amorphous MoO3 with 4.1 OH per nm² (a model of molybdenum's native oxide), reaction O-H* + Hf(NMe2)4 → O-Hf(NMe2)3* + HNMe2 (Hf(NMe2)4 = tetrakis(dimethylamido)hafnium) at a full inhibitor layer of aniline (bound by aniline + OH* → C6H6N* + H2O; 2.7 per nm²), less one molecule per cell,, 1.46 nm² cell, gas at 10 Pa / transition-state theory on HSE06-D3(BJ)//r2SCAN+rVV10 (remark: not checked against measurements; from a constrained structure, not a true saddle; one patch of a glass that a learned potential made; the true top may be higher; with estimated vibrations) / Arrhenius activation energy of the reaction from the adsorbed state at 250 °C 0.73 eV / log10(k/s⁻¹) from the adsorbed state at 250 °C 6.1 / log10 k<sub>r</sub> (reverse reaction, k<sub>r</sub> in s⁻¹) at 250 °C -3.0 / base-10 logarithm of the reactive sticking coefficient, 250 °C 0.0
amorphous TiO<sub>2</sub> film surface with an areal OH density of 4.1/nm², reaction O-H* + HfCl4 → O-HfCl3* + HCl at a full inhibitor layer of (dimethylamino)trimethylsilane (bound by SiMe3(NMe2) + H* → SiC3H9* + C2H7N; 3.4 per nm²), less one molecule per cell,, at a gas pressure of 10 Pa, in a 1.46 nm² simulation cell / transition-state theory on optB88-vdW//r2SCAN+rVV10 (remark: not checked against measurements; one patch of a glass that a learned potential made; with estimated vibrations) / Arrhenius activation energy of the reaction from the adsorbed state at 250 °C 0.80 eV / log10(k/s⁻¹) from the adsorbed state at 250 °C 5.4 / log10 k<sub>r</sub> (reverse reaction, k<sub>r</sub> in s⁻¹) at 250 °C 9.8 / base-10 logarithm of the reactive sticking coefficient, 250 °C 0.0
clean Ru(0001), reaction Ru(cymene)(chd) → C16H21Ru* + H* (by C-H scission; Ru(cymene)(chd) = (1,3-cyclohexadiene)(p-cymene)ruthenium), at a gas pressure of 10 Pa, in a 1.01 nm² simulation cell / transition-state theory on rev-vdW-DF2//r2SCAN+rVV10 (remark: this method missed its lab check on sticking probabilities; a higher saddle may lie on the way; crowded by its periodic images; the adsorbed molecule has a nearly broken bond; with estimated vibrations) / Arrhenius activation energy of the reaction from the adsorbed state at 250 °C 0.77 eV / log10(k/s⁻¹) from the adsorbed state at 250 °C 5.3
methylated amorphous SiO2 (a model of SiOCH), with 2.8 Si-CH3 and 1.4 OH per nm², reaction O-H* + MoO2Br2 → O-MoO2Br* + HBr, 1.45 nm² cell, gas at 10 Pa / transition-state theory on ωB97M-V//r2SCAN+rVV10 (remark: r2SCAN+rVV10 missed its lab check on sticking probabilities; one patch of a glass that a learned potential made; the slab may have a lower form) / Arrhenius activation energy of the reaction from the adsorbed state at 250 °C 0.84 eV / log10(k/s⁻¹) from the adsorbed state at 250 °C 4.2 / log10 k<sub>r</sub> (reverse reaction, k<sub>r</sub> in s⁻¹) at 250 °C 5.8 / base-10 logarithm of the reactive sticking coefficient, 250 °C -7.4
amorphous WO<sub>3</sub> with 4.1 OH/nm² (model of the native oxide on W), reaction O-H* + Hf(NMe2)4 → O-Hf(NMe2)3* + HNMe2 (Hf(NMe2)4 = tetrakis(dimethylamido)hafnium) at a full inhibitor layer of (dimethylamino)trimethylsilane (bound by SiMe3(NMe2) + H* → SiC3H9* + C2H7N; 2.7 per nm²), less one molecule per cell,, at a gas pressure of 10 Pa, in a 1.46 nm² simulation cell / transition-state theory on optB88-vdW//r2SCAN+rVV10 (remark: not checked against measurements; from a constrained structure, not a true saddle; may be too low, as electrons probably enter the slab's coarsely sampled conduction band; one patch of a glass that a learned potential made; the top may be a constrained point on the way into the layer; with estimated vibrations) / Arrhenius activation energy of the reaction from the adsorbed state at 250 °C 1.49 eV / log10(k/s⁻¹) from the adsorbed state at 250 °C -4.8 / log10 k<sub>r</sub> (reverse reaction, k<sub>r</sub> in s⁻¹) at 250 °C 5.6 / base-10 logarithm of the reactive sticking coefficient, 250 °C -15.0
amorphous Al<sub>2</sub>O<sub>3</sub> film surface with an areal OH density of 7.2/nm², reaction [C2H5O]* + MoCl5 → Cl* + [C2H5O]MoCl4 at a full inhibitor layer of ethanol (bound by EtOH + OH* → C2H5O* + H2O; 5.4 per nm²), at a gas pressure of 10 Pa, in a 1.11 nm² simulation cell / transition-state theory on r2SCAN+rVV10 (remark: not checked against measurements; from a constrained structure, not a true saddle; one patch of a glass that a learned potential made; the slab has a lower form; with estimated vibrations) / Arrhenius activation energy of the reaction from the adsorbed state at 400 °C 0.50 eV / lg(A/s⁻¹) for the forward reaction of the adsorbed reactant, T = 400 °C 13.2 / log10(k/s⁻¹) from the adsorbed state at 400 °C 9.5 / base-10 logarithm of the reactive sticking coefficient, 400 °C -3.0
Mo(110), with half a layer of O in threefold hollows (2×1), reaction BuSH → SBu* + H* (by S-H scission, on the surface's metal atoms; BuSH = butanethiol), 1.12 nm² cell, gas at 10 Pa / transition-state theory on rev-vdW-DF2//r2SCAN+rVV10 (remark: this method missed its lab check on sticking probabilities; with estimated vibrations) / Arrhenius activation energy of the reaction from the adsorbed state at 250 °C 0.26 eV / log10(k/s⁻¹) from the adsorbed state at 250 °C 10.2 / log10 k<sub>r</sub> (reverse reaction, k<sub>r</sub> in s⁻¹) at 250 °C 0.8 / base-10 logarithm of the reactive sticking coefficient, 250 °C 0.0
bare W(110), reaction Hf(NEtMe)4 → C12H31HfN4* + H* (by C-H scission; Hf(NEtMe)4 = tetrakis(ethylmethylamido)hafnium) at a full inhibitor layer of acetylacetone (enol) (bound by Hacac → C5H7O2* + ½ H2; 2.7 per nm²), less one molecule per cell,, 1.48 nm² cell, gas at 10 Pa / transition-state theory on rev-vdW-DF2//r2SCAN+rVV10 (remark: not checked against measurements; an unconfirmed saddle; with estimated vibrations) / Arrhenius activation energy of the reaction from the adsorbed state at 250 °C 0.46 eV / log10(k/s⁻¹) from the adsorbed state at 250 °C 5.0 / base-10 logarithm of the reactive sticking coefficient, 250 °C -7.8
amorphous HfO<sub>2</sub> film surface with an areal OH density of 6.7/nm², reaction [C5H7O2]* + Hf(OtBu)4 → OtBu* + [C5H7O2]Hf(OtBu)3* (Hf(OtBu)4 = tetrakis(tert-butoxo)hafnium) at a full inhibitor layer of acetylacetone (enol) (bound by Hacac + OH* → C5H7O2* + H2O; 3.3 per nm²), at a gas pressure of 10 Pa, in a 1.19 nm² simulation cell / transition-state theory on optB88-vdW//r2SCAN+rVV10 (remark: not checked against measurements; a higher saddle may lie on the way; an unconfirmed saddle; crowded by its periodic images; one patch of a glass that a learned potential made; with estimated vibrations) / Arrhenius activation energy of the reaction from the adsorbed state at 250 °C 3.50 eV / log10(k/s⁻¹) from the adsorbed state at 250 °C -25.0
bare TiN(100) slab, reaction MoO2Cl2 → MoO2Cl* + Cl* at a full inhibitor layer of aniline (bound by aniline → C6H6N* + ½ H2; 4.5 per nm²), less one molecule per cell,, at a gas pressure of 10 Pa, in a 1.78 nm² simulation cell / transition-state theory on optB88-vdW//r2SCAN+rVV10 (remark: not checked against measurements; with estimated vibrations) / Arrhenius activation energy of the reaction from the adsorbed state at 400 °C 0.75 eV / log10(k/s⁻¹) from the adsorbed state at 400 °C 7.6 / log10 k<sub>r</sub> (reverse reaction, k<sub>r</sub> in s⁻¹) at 400 °C 12.2 / log10(forward TOF / s⁻¹) at 400 °C, without the back reaction 4.2
clean Pt(111), reaction AcOH → OAc* + H* (by O-H scission; AcOH = acetic acid), at a gas pressure of 10 Pa, in a 1.07 nm² simulation cell / transition-state theory on optB88-vdW//r2SCAN+rVV10 (remark: r2SCAN+rVV10 missed its lab check on sticking probabilities; its electronic state is in doubt) / Arrhenius activation energy of the reaction from the adsorbed state at 250 °C 0.47 eV / log10(k/s⁻¹) from the adsorbed state at 250 °C 7.9 / log10 k<sub>r</sub> (reverse reaction, k<sub>r</sub> in s⁻¹) at 250 °C 8.2 / base-10 logarithm of the reactive sticking coefficient, 250 °C -2.6
amorphous Si3N4 with 4.3 NH2 and 4.3 NH per nm², reaction Mo(CO)6 → Mo(CO)5* + CO at a full inhibitor layer of butylamine (bound by BuNH2 → C4H11N*; 1.7 per nm²), 1.16 nm² cell, gas at 10 Pa / transition-state theory on ωB97M-V//r2SCAN+rVV10 (remark: not checked against measurements; its edge-sharing tetrahedra may be unusually reactive; one patch of a glass that a learned potential made; the reference layer relaxed to a lower form; the slab has a lower form; with estimated vibrations) / Arrhenius activation energy of the reaction from the adsorbed state at 250 °C 1.09 eV / log10(k/s⁻¹) from the adsorbed state at 250 °C 2.0 / log10 k<sub>r</sub> (reverse reaction, k<sub>r</sub> in s⁻¹) at 250 °C 4.1 / Arrhenius activation energy of the gaseous product's desorption step, 250 °C 0.16 eV / lg(k<sub>des</sub>/s⁻¹) for gaseous product desorption, T = 250 °C 12.8 / base-10 logarithm of the reactive sticking coefficient, 250 °C -9.2
AlN(0001), with NH2 on three in four of the top Al atoms and NH3 on the rest, reaction Ru(chd)(CO)3 → Ru(chd)(CO)2* + CO (Ru(chd)(CO)3 = tricarbonyl(1,3-cyclohexadiene)ruthenium), 1.00 nm² cell, gas at 10 Pa / transition-state theory on HSE06-D3(BJ)//r2SCAN+rVV10 (remark: r2SCAN+rVV10 missed its lab check on sticking probabilities; the polar slab has an unscreened field) / Arrhenius activation energy of the reaction from the adsorbed state at 250 °C 1.94 eV / log10(k/s⁻¹) from the adsorbed state at 250 °C -5.1 / log10 k<sub>r</sub> (reverse reaction, k<sub>r</sub> in s⁻¹) at 250 °C 11.7 / base-10 logarithm of the reactive sticking coefficient, 250 °C -17.8
hydroxylated monoclinic ZrO2(-111), with 4.5 bridging OH per nm², reaction MoCl5 → MoCl4* + Cl*, 1.33 nm² cell, gas at 10 Pa / transition-state theory on ωB97M-V//r2SCAN+rVV10 (remark: r2SCAN+rVV10 missed its lab check on sticking probabilities; an unconfirmed saddle; includes a rearrangement of the surface; other bonds change too; the saddle may be that of another motion; with estimated vibrations) / Arrhenius activation energy of the reaction from the adsorbed state at 250 °C 0.35 eV / log10(k/s⁻¹) from the adsorbed state at 250 °C 9.5 / log10(forward TOF / s⁻¹) at 250 °C, without the back reaction 4.1
clean Cu(111), reaction HfCp(NMe2)3 → C11H22HfN3* + H* (by C-H scission; HfCp(NMe2)3 = (cyclopentadienyl)tris(dimethylamido)hafnium) at a full inhibitor layer of diethyl sulfide (bound by Et2S → C4H9S* + ½ H2; 2.7 per nm²), at a gas pressure of 10 Pa, in a 1.48 nm² simulation cell / transition-state theory on rev-vdW-DF2//r2SCAN+rVV10 (remark: not checked against measurements; an unconfirmed saddle; with estimated vibrations) / Arrhenius activation energy of the reaction from the adsorbed state at 250 °C 1.28 eV / log10(k/s⁻¹) from the adsorbed state at 250 °C 0.4 / base-10 logarithm of the reactive sticking coefficient, 250 °C -13.6
adsorbate-free Si<sub>0.5</sub>Ge<sub>0.5</sub>(100) with p(2×2) dimer buckling, reaction SiH4 → SiH3* + H*, at a gas pressure of 10 Pa, in a 1.22 nm² simulation cell / transition-state theory on HSE06-D3(BJ)//r2SCAN+rVV10 (remark: r2SCAN+rVV10 missed its lab check on sticking probabilities; a lower path may exist; one random arrangement of the alloy) / Arrhenius activation energy of the reaction from the adsorbed state at 250 °C 0.46 eV / log10(k/s⁻¹) from the adsorbed state at 250 °C 7.7 / log10 k<sub>r</sub> (reverse reaction, k<sub>r</sub> in s⁻¹) at 250 °C -5.6 / base-10 logarithm of the reactive sticking coefficient, 250 °C -2.6
Cu2O(100) with 5.6 bridging OH per nm² (a model of copper's native oxide), reaction O-H* + HfCp2Cl2 → O-Hf(C5H5)2Cl* + HCl (HfCp2Cl2 = dichlorobis(cyclopentadienyl)hafnium), 1.43 nm² cell, gas at 10 Pa / transition-state theory on r2SCAN+rVV10 (remark: this method missed its lab check on sticking probabilities) / Arrhenius activation energy of the reaction from the adsorbed state at 250 °C 0.50 eV / lg(A/s⁻¹) for the forward reaction of the adsorbed reactant, T = 250 °C 12.8 / log10(k/s⁻¹) from the adsorbed state at 250 °C 8.0 / log10 k<sub>r</sub> (reverse reaction, k<sub>r</sub> in s⁻¹) at 250 °C 11.0 / base-10 logarithm of the reactive sticking coefficient, 250 °C -0.1
Ge(100)-(2×1), with one H on each dimer atom, reaction PH3 → PH2* + H*, 1.28 nm² cell, gas at 10 Pa / transition-state theory on optB88-vdW//r2SCAN+rVV10 (remark: r2SCAN+rVV10 missed its lab check on sticking probabilities) / Arrhenius activation energy of the reaction from the adsorbed state at 250 °C 1.20 eV / log10(k/s⁻¹) from the adsorbed state at 250 °C 0.0 / log10 k<sub>r</sub> (reverse reaction, k<sub>r</sub> in s⁻¹) at 250 °C 2.0 / log10(forward TOF / s⁻¹) at 250 °C, without the back reaction -8.1